Relaxed structures from a DFT study of the gas-phase insertion TaCl5 + GeH2 → Ta(GeH2Cl)Cl4

They can include metastable forms and fragments. Learned potentials proposed many of the starting structures.

A free molecule (5 Cl, 1 Ge, 2 H and 1 Ta atoms, singlet), relaxed in ωB97X-D3(BJ):
9
pbc="F F F"
Ta -0.245 -0.448 0.927
Cl 1.744 -1.548 0.509
Cl -1.935 1.126 0.833
Cl 0.458 0.273 2.954
Cl -1.57 -2.297 1.173
Cl -0.751 -0.834 -1.648
Ge 0.574 0.925 -1.132
H -0.153 2.142 -1.719
H 1.878 0.662 -1.898

The reactants' complex (5 Cl, 1 Ge, 2 H and 1 Ta atoms, singlet), relaxed in ωB97X-D3(BJ):
9
pbc="F F F"
Ta 0.833 0.23 -0.184
Cl -0.11 -0.423 -2.174
Cl 2.35 -1.454 -0.256
Cl 1.923 2.071 -0.945
Cl -1.239 1.546 0.184
Cl 1.214 0.569 2.069
Ge -1.992 -0.551 1.092
H -2.55 -0.941 -0.341
H -0.43 -1.047 0.555
